First-principles data

With CAM-B3LYP, we obtain for Hg6SeSTe4 [No. 8] (remark: doubtful: it includes the strain energy of another functional's geometry) a ΔE_mix vs. Cm Hg3SeTe2 and Cm Hg3STe2 of 0.580 meV atom⁻¹.